DFT results

crystal; space group; system; theory; remark; result
cubic ordered Ga₀.₂₅Al₀.₇₅P; P4̄3m, no. 215; Se_P center, ordered alloy, at the chemical-potential limit that minimizes the defect formation energy, μ_Se = -1.38 eV and μ_P = -1.04 eV referenced to the elements; r2SCAN with HSE06 band edges; not checked against measurements; "E_form at the VBM (q = +1) -1.12 eV; formation energy (EF = Eg/2) 0.03 eV"
cubic La2O3; Ia-3; interstitial Cl, with the pure elements as reservoirs; HSE06; "a lower state may be missing; not checked against measurements"; E_form at the VBM (q = +1) 0.23 eV
LiNbO3-type TaLiO₃; -; Auᵢ center, optimal growth conditions for doping, Au at 0 eV on a chemical-potential scale where the pure element is 0; r2SCAN with HSE06 band edges; "a lower state may be missing; the guest may have taken a host atom's site; not checked against measurements"; "E_form at the VBM (q = +3) -3.33 eV; E_form at the VBM (q = +2) -1.19 eV; E_form at the VBM (q = +1) 1.02 eV; formation energy (EF = Eg/2) 3.73 eV"
tetragonal ordered AlSb₀.₅As₀.₅; P4̄m2, no. 115; Cr_Al center, ordered alloy, at the chemical-potential limit that minimizes the defect formation energy, μ_Cr = -0.13 eV and μ_Al = -0.31 eV referenced to the elements; r2SCAN+rVV10 with HSE06 band edges; not checked against measurements; "E_form at the VBM (q = +1) 1.21 eV; E_form at the VBM (q = 0) 1.38 eV; E_form at the VBM (q = -1) 2.38 eV; E_form at the VBM (q = -2) 4.15 eV; formation energy (EF = Eg/2) 1.38 eV"
cubic ordered Mg₀.₁₂₅Zn₀.₈₇₅Se; F4̄3m, no. 216; Siᵢ center, ordered phase of the alloy, optimal growth conditions for incorporation, Si chemical potential 0 eV relative to its elemental reference; r2SCAN with HSE06 band edges; "a lower state may be missing; an unsure finite-size correction; not checked against measurements"; E_form at the VBM (q = +3) 0.84 eV